Simulation summary

Calculations on a manganese substitutional on titanium in MoTiN2 (P63/mmc) (site fraction 1/8) with GGA-PBEsol (remark: doubtful) yield an electronic DOS in a window of about ±0.4 eV centered on the Fermi energy of 0.408 states/eV per atom.
Calculations on the (1 1 1) surface of Ti2Ni (Fm-3m) (film 6.7 angstroms in thickness) with GGA-PBE (remark: doubtful: it includes the strain energy of another functional's geometry) yield an E_surf of 1.58 J/m^2.